PET-OMat-S (machine-learned potential) run on Nb2Ti2CN3 in Pmmm, Sn atom occupying a Ti lattice site (Sn_{Ti}) (next to 6 N), substitution level 1/8 finished: energy of substitution = 5.5 eV
optB88-vdW run on intermetallic NiPd, (110)-oriented film, approximately 8 Å thick, {100} in cubic notation finished: net magnetization = 0.5 Bohr magnetons per atom
DFT-LDA run on titanium bromide (TiBr4) in C2/c, S atom occupying a Br lattice site (S_{Br}) (1-fold site), 4.17% S doping finished: total spin magnetic moment of the cell = 1 μB, largest on-site spin moment = 0.328 μB
DFT (PBE) run on alpha-quartz SiO2(0001) surface, film thickness 5.5 Å finished: mean nearest-neighbour (NN) spacing = 1.582 Å, geometric slab thickness excluding atomic radii = 4.673 Å, minimum distance between any two atoms = 1.527 Å